| compound | case | theory | remark | electronic part (gas phase) of the Gibbs activation barrier at 25 °C [kJ mol⁻¹] | contribution of implicit solvation to the free energy of activation at 25 °C [kJ mol⁻¹] | contribution of the zero-point energy change to the free energy of activation at 25 °C [kJ mol⁻¹] | thermal contribution to the activation enthalpy (excluding zero-point energy) at 25 °C [kJ mol⁻¹] | entropy correction (-TΔS) to the Gibbs activation energy at 25 °C [kJ mol⁻¹] |
|---|---|---|---|---|---|---|---|---|
| scission of the silicon–oxygen bond of Si(OH)₃-OC₂H₅, a cluster model of deposited SiO₂, by HF in water | with 3 extra explicit water molecules and 1 M etchant, via an associative route | ωB97M-V/SMD//B3LYP-D4 | this method missed its lab check | -23.4 | 19.8 | 12.9 | -3.4 | 59.5 |
| aqueous Al-Sb scission with H₃PO₄ as the etching species (AlCl₂(H₂O)-SbH₂ cluster for AlSb) | 1 M etchant, 3 more waters treated explicitly, bond from the metal to the incoming group forms first | ωB97M-V/SMD//B3LYP-D4 | this method missed its lab check; the metal has fewer neighbors than in many solids, so may react far more easily than its film; the metal may hold too few waters; ωB97M-V's barriers on metals are below measured ones | 96.8 | -61.4 | -5.4 | -2.2 | 5.4 |
| Si-N cleavage reaction in silicon nitride wet etching by aqueous H₂PO₄⁻ (model cluster Si(NH₂)(OH)₂-NHSiH₃) | with 3 extra explicit water molecules and 1 M etchant, via an associative route | ωB97M-V/SMD//B3LYP-D4 | this method missed its lab check; probably overstates the barrier, as another protonated group would leave first; ωB97M-V's Si-N barriers are far below those from measured etch rates | 60.2 | -18.3 | -3.3 | -1.5 | 1.9 |
| Si–Ge oxidation reaction between HO₂⁻ and the Si(GeH₃)(OH)₂–GeH₃ molecular cluster model of SiGe in aqueous solution | non-concerted oxidation, 1 mol dm⁻³ etchant, no further explicit water molecules | ωB97M-V/SMD//B3LYP-D4 | this method missed its lab check; with so few waters the barrier may be far off; ωB97M-V's barriers for Ge and SiGe are far above those from measured etch rates | 17.9 | 7.8 | 0.6 | -2.5 | 6.8 |
| hydrolysis of the Sn–O bond in the SnO₂ cluster model Sn(OH)₃-OSn(OH)₃ by H2O in aqueous solution | microsolvated by 4 additional waters, hydrolysis in pure water | ωB97M-V/SMD//B3LYP-D4 | this method missed its lab check; the metal has fewer neighbors than in many solids, so may react far more easily than its film; the metal may hold too few waters; ωB97M-V's barriers on metals are below measured ones; forms with a further bridge, which can be much lower, were left out | 52.5 | 4.0 | -11.4 | -0.2 | -0.7 |
| aqueous reaction between H₃PO₄ and Si(OH)F₂-CH₂SiH₃ (a cluster analogue of SiC or SiCO) that breaks the Si–C linkage | with 3 extra explicit water molecules and 1 M etchant, via an associative route | ωB97M-V/SMD//B3LYP-D4 | this method missed its lab check | 23.1 | 73.1 | 4.4 | -6.2 | 69.7 |
| OH⁻-mediated In–P bond scission in the InP model cluster In(OH)₂(H₂O)-PH₂ in water | 6 additional explicit water molecules, 1 M etchant, hydrolysis | ωB97M-V/SMD//B3LYP-D4 | this method missed its lab check; the metal has fewer neighbors than in many solids, so may react far more easily than its film; the metal may hold too few waters; ωB97M-V's barriers on metals are below measured ones | 102.0 | 10.9 | -10.5 | 2.3 | -5.4 |
| NH₃-promoted Si–N hydrolysis of the silicon nitride model cluster Si(NH₂)₂(OH)-N(SiH₃)₂ in water | with 3 extra explicit water molecules and 1 M etchant, via an associative route | ωB97M-V/SMD//B3LYP-D4 | this method missed its lab check; probably overstates the barrier, as another protonated group would leave first; ωB97M-V's Si-N barriers are far below those from measured etch rates | 29.3 | 60.5 | -10.3 | -5.0 | 12.5 |